DFT results

DFT (r2SCAN) gives NaSr4N2I3 (R-3m) a net magnetic moment μ of 0.00 μB per atom.
DFT (r2SCAN) predicts that Cd4BeSe5 (I-4) has a high-frequency dielectric constant ε∞ (r2SCAN) of 6.38.
DFT-PBE gives HoAu4 (Pnma) (remark: 4f moments left out) a net magnetic moment μ of 0.00 μB per atom.
DFT (r2SCAN) gives sodium lanthanum zirconium oxide (NaLaZr2O6) (Imm2) a theoretical density of 5.41 g/cm^3, a formation energy with respect to competing phases of 42 meV/atom and a cohesive energy of 6.80 eV per atom.
DFT (r2SCAN) gives ZrPt2Cu intermetallic (Pmmn) a net magnetic moment μ of 0.00 μB per atom.
r2SCAN+U predicts that Sr3LaMnCrO8 (Amm2) has a maximum on-site magnetic moment of 2.51 μB, a magnetization of 0.00 T and an energy by which FM order is favored over the best competing order of -89 meV per magnetic atom.
DFT (r2SCAN) predicts that ScMnCo2 intermetallic (Fm-3m) has a formation enthalpy of -0.19 eV per atom.
DFT (r2SCAN) gives YMgRh4Bi2 (P4/mmm) a net magnetic moment μ of 0.00 μB per atom.